Simulation summary

ωB97X-D3(BJ) gives gaseous Zr(OMe)4(NCMe)⁺ (doublet, cation of: (acetonitrile)tetramethoxozirconium) a highest Hirshfeld spin population on one methoxo ligand of 0.95 and a Hirshfeld spin population on the acetonitrile ligand of 0.00.